the aqueous cleavage of the Si-Si bond of Si(SiH3)F2-SiH3 (a cluster model of silicon) by water (helped by NH3), 3 further explicit waters, etchant at 1 mol/L, associative path by ωB97M-V/C-PCM//B3LYP-D4 (remark: this method missed its lab check; the change with temperature is unreliable) -> log10 of the per-bond transition state theory rate in s⁻¹ at 80 °C in 1 M etchant 5.4
amorphous In-Ga-Zn oxide (In:Ga:Zn = 3:1:2), Ga atom (bonded to 4 O at 1.81 to 1.94 Å), defect-free, quenched sample 6 by LAK on r²SCAN geometries (remark: such values missed their lab check; a learned potential made the glass) -> NQCC C_Q for Ga-71 17.3 MHz
monoclinic (P21/c) ZrO2 with Y on 6.25% of the cation sites, Sc on 6.25% of the cation sites and compensating vacancies on 3.12% of the O sites, stress-free, one quasi-random Zr28Y2Sc2O62 cell by r²SCAN+rVV10 -> mean Born effective charge on Y atoms 3.96 e, mean Born effective charge on Zr atoms 5.22 e, mean Born effective charge on Sc atoms 3.90 e, mean Born effective charge on O atoms -2.61 e
antiparallel bilayer of WSi2N4 on MoSi2N4 in AbBcBbA AcCbCcA stacking, stacking listed bottom to top, anions in uppercase, layers strained to a common in-plane lattice constant by HSE06-D3(BJ) on r²SCAN+rVV10 geometries (remark: not checked against measurements) -> electrostatic potential difference (vacuum above minus vacuum below) 0.2 mV
β-Si3N4 [P63/m], interstitial O, net spin 1 μB at charge -1 and 0 μB at charge -2 by DFT-r2SCAN (remark: one charge is never the lowest (negative U); this method missed its lab check) -> (-/2-) charge transition level above the VBM 1.81 eV, (-/2-) charge transition level below the CBM 3.18 eV
the reaction Hf(HBr)NBr* → HfNBr* + HBr* on Hf/N-terminated HfN(100) by harmonic transition-state theory on r²SCAN+rVV10//rev-vdW-DF2 (remark: the same calculation in rev-vdW-DF2 missed its lab check on barriers; the program warned about an electronic state; freeing the products takes more than this barrier; a reactant or product has no intact minimum; further bonds break past the saddle) -> log10 of the forward rate constant in s⁻¹ at 200 °C 10.2, log10 of the forward rate constant in s⁻¹ at 300 °C 10.6, log10 of the forward rate constant in s⁻¹ at 400 °C 11.0
the asymmetric 35.4° grain boundary (1 -4 1)/(-11 -4 5) (Σ27) in CsCl-type RuAl by r²SCAN + Landauer transport (remark: this method missed its lab check on pure metals' clean boundaries; a form of nearly equal energy has another resistance) -> area-specific resistance 1.66 fΩ m², mean electron reflectivity seen from the (1 -4 1) grain 68.2 %, mean electron reflectivity seen from the (-11 -4 5) grain 69.4 %, areal Landauer conductance 0.4156 ×10¹⁵ S/m²
gas-phase reaction C6H5NH2 + Si(NH2)(OSiH3)3 → NH3 + Si(OSiH3)3(NHC6H5), second reactant: a molecular model of an amino group on oxide; surface modeled: silicon oxynitride by transition-state theory with Eckart tunneling on PW6B95-D3(BJ)//ωB97X-D3(BJ) (remark: not checked against measurements) -> common logarithm of the high-pressure limiting rate coefficient in cm³ molecule⁻¹ s⁻¹ at 100 °C -33.2, common logarithm of the high-pressure limiting rate coefficient in cm³ molecule⁻¹ s⁻¹ at 200 °C -30.1, common logarithm of the high-pressure limiting rate coefficient in cm³ molecule⁻¹ s⁻¹ at 300 °C -28.0, common logarithm of the high-pressure limiting rate coefficient in cm³ molecule⁻¹ s⁻¹ at 400 °C -26.4
an extra K atom in amorphous silicon oxycarbide with 9% C and no H, charge +1, mean over cells by DD-PBE0 on r²SCAN geometries (remark: not checked against measurements; the glass is a bond-switching model; a lower path may be missing) -> diffusion barrier for 10 Å of travel starting at the global-minimum site 0.43 eV
gaseous ZnMe(OiPr), name: isopropoxo(methyl)zinc by ωB97X-D3(BJ) -> stockholder (Hirshfeld) charge on Zn 0.53 e, methyl ligand Hirshfeld charge q(Me) -0.20 e, Hirshfeld charge on the isopropoxide ligand -0.33 e
clean Ru(0001) surface, reaction Zr(NMe2)4 → Zr(NMe2)3* + NMe2* (Zr(NMe2)4 = tetrakis(dimethylamido)zirconium), 1.01 nm² supercell, gas pressure 10 Pa by transition-state theory on optB88-vdW//r²SCAN+rVV10 (remark: r2SCAN+rVV10 missed its lab check on sticking probabilities; crowded by its periodic images; with estimated vibrations) -> log10 of the rate constant from the adsorbed state in s⁻¹ at 250 °C 7.7
InGaZnO4 in the amorphous phase, Ga atom (bonded to 5 O; 3.51 Å from the defect) at an O vacancy holding two H (charge 0; as two H on metals; the missing O was bonded to 3 In and 1 Zn; nearest metals In at 2.1 Å, In at 2.3 Å, Zn at 2.3 Å, In at 2.4 Å and Zn at 2.9 Å) by LAK on r²SCAN geometries (remark: such values missed their lab check; a learned potential made the glass; includes a lasting rearrangement of the glass) -> NQCC C_Q for Ga-71 -19.3 MHz
one Ge atom filling a single Ti vacancy 1.8 Å beneath the Si-terminated (111) facet of TiSi2 (C54), lattice parameters a < b < c, Ge moves off the lattice site on relaxation by rev-vdW-DF2 (remark: the clean surface is partly reconstructed) -> perpendicular height of germanium measured from the outermost atoms of the clean surface 0.55 angstrom, Ge displacement from the ideal lattice site 2.30 angstrom, shortest Ge–Si distance 2.66 angstrom, Bader charge of the germanium atom 0.10 e, max. host atom displacement 0.33 angstrom
the reaction SiI2N(CH3)2* → SiIN(CH3)2* + I* on Si-terminated tetragonal MoSi2(112) by r²SCAN+rVV10//rev-vdW-DF2 (remark: the same calculation in rev-vdW-DF2 missed its lab check; the saddle has no imaginary mode on a rigid slab) -> activation energy (Ea) relative to the adsorbed reactant state 0.04 eV
Magnéli phase O7Ti4 by rev-vdW-DF2 (remark: not checked against measurements; open d shells are described poorly without a U) -> ΔEf -3.16 eV/atom; vs lab value: formation enthalpy = -3404.5 kJ/mol (single crystal, 298.15 K, 3rd law equilibria)
antipolar Pbca-ZrO2 with 6.25% of the host cations replaced by aluminum and 1.56% of the oxygen sites left vacant to compensate, +3% biaxial strain relative to the polar phase's (001) plane, lowest-energy orientation for this phase, one Zr30Al2O63 SQS cell by DFT (LDA) (remark: not checked against measurements) -> ΔE relative to the m-phase film 87.9 meV per formula unit